Simulation summary

In experiments on PbTiO3 (P4mm), the formation enthalpy is -1198.7 kJ/mol (macedonite, 298.15 K). tetragonal PbTiO$_{3}$ in #99 was studied in PBEsol, where its ΔE$_{f}$ equals -2.42 eV atom⁻¹.
hexagonal antiperovskite SbBa$_{3}$N in #194 was studied in MS2 (remark: doubtful: it includes the strain energy of another functional's geometry), where its ΔE$_{f}$ equals -0.96 eV atom⁻¹.
Within r2SCAN+rVV10, Sr2LaNbO6 in P4/mmm (remark: doubtful: it includes the strain energy of another functional's geometry) is found to have a ΔE$_{f}$ of -3.02 eV atom⁻¹.
Within optB88-vdW, Ba$_{2}$HgCuO$_{4}$ in #123 (remark: doubtful: it includes the strain energy of another functional's geometry) is found to have a ΔE$_{f}$ of -2.03 eV atom⁻¹.
Within PBE, K$_{4}$I$_{3}$Cl in #221 is found to have a ΔE$_{f}$ of -1.68 eV atom⁻¹.
Within PET-MAD-S 1.6 (machine-learned potential), TaP in #187 is found to have a ΔE$_{f}$ of -1.01 eV atom⁻¹.
Hf$_{3}$TiO$_{8}$ in #65 was studied in RPBE, where its ΔE$_{f}$ equals -3.12 eV atom⁻¹.
Mg$_{4}$Tb$_{2}$Fe$_{3}$Al$_{5}$ in #40 was studied in PBE, where its ΔE$_{f}$ equals -0.11 eV atom⁻¹.
CeCuGeH in P-3m1 was studied in PBE, where its ΔE$_{f}$ equals -0.57 eV atom⁻¹.
Within MACE-MPA-0 (machine-learned potential), Li2ZnSnS4 in I-4 is found to have a ΔE$_{f}$ of -0.91 eV atom⁻¹.
CdHgS$_{2}$ in #156 was studied in PBEsol, where its ΔE$_{f}$ equals -0.40 eV atom⁻¹.
Within r²SCAN, HfTi$_{3}$Si$_{4}$ in #25 (remark: doubtful: it includes the strain energy of another functional's geometry) is found to have a ΔE$_{f}$ of -0.49 eV atom⁻¹.
Within PET-OMat-S (machine-learned potential), B$_{3}$Al$_{3}$N$_{4}$P$_{2}$ in #8 is found to have a ΔE$_{f}$ of -0.67 eV atom⁻¹.
In$_{3}$ScO$_{6}$ in #146 was studied in PBE, where its ΔE$_{f}$ equals -2.12 eV atom⁻¹.
MgZn$_{2}$O$_{3}$ in #156 (P3m1 order with 33% unlike pairs) was studied in PBEsol, where its ΔE$_{f}$ equals -1.86 eV atom⁻¹.
Within PET-OMat-S+D3(BJ) (machine-learned potential), CuGa$_{5}$Te$_{8}$ in #111 is found to have a ΔE$_{f}$ of -0.26 eV atom⁻¹.
Within PBEsol, Ca$_{4}$As$_{2}$Se in #187 is found to have a ΔE$_{f}$ of -1.06 eV atom⁻¹.
Within rev-vdW-DF2, Pb3GeO4 in Cm is found to have a ΔE$_{f}$ of -1.21 eV atom⁻¹.
2H-CuAlO$_{2}$ was studied in PW91, where its ΔE$_{f}$ equals -2.11 eV atom⁻¹.
BeCd2Se2Te in P3m1 was studied in PBE, where its ΔE$_{f}$ equals -0.53 eV atom⁻¹.
InGaP$_{2}$ in #156 was studied in PET-OMAD-S (machine-learned potential), where its ΔE$_{f}$ equals -0.27 eV atom⁻¹.
Sc$_{2}$BiO$_{4}$I in #123 was studied in MACE-MPA-0 (machine-learned potential), where its ΔE$_{f}$ equals -2.46 eV atom⁻¹.
Experiment gives TiS2 (hexagonal, P-3m1) a formation enthalpy of -407.1 kJ/mol, or -1.406 eV/atom (298 K). Within LAK, TiS2 in P63mc (remark: doubtful: it includes the strain energy of another functional's geometry) is found to have a ΔE$_{f}$ of -1.48 eV atom⁻¹.
Within PET-MAD-S 1.6+D3(BJ) (machine-learned potential), Sn$_{4}$S$_{5}$Se$_{3}$ in #156 is found to have a ΔE$_{f}$ of -0.53 eV atom⁻¹.
MnPdPt2Ni4 in Pmm2 was studied in PBE, where its ΔE$_{f}$ equals -0.12 eV atom⁻¹.
NbMoS4 in P-6m2 was studied in LDA (remark: doubtful: it includes the strain energy of another functional's geometry), where its ΔE$_{f}$ equals -1.16 eV atom⁻¹.
WMoS$_{4}$ in #164 was studied in LDA (remark: doubtful: it includes the strain energy of another functional's geometry), where its ΔE$_{f}$ equals -1.07 eV atom⁻¹.
Within PBE, In$_{6}$PAs$_{4}$Sb in #146 is found to have a ΔE$_{f}$ of -0.20 eV atom⁻¹.
Within PBE, In$_{2}$PAs in #160 is found to have a ΔE$_{f}$ of -0.24 eV atom⁻¹.
Within r²SCAN, Mg$_{3}$BiPAs$_{2}$ in #187 is found to have a ΔE$_{f}$ of -0.26 eV atom⁻¹.
Within PBEsol, MgLa$_{6}$Ga in #123 is found to have a ΔE$_{f}$ of -0.15 eV atom⁻¹.
Gd3InC in Pm-3m was studied in SevenNet-0 (machine-learned potential), where its ΔE$_{f}$ equals -0.52 eV atom⁻¹.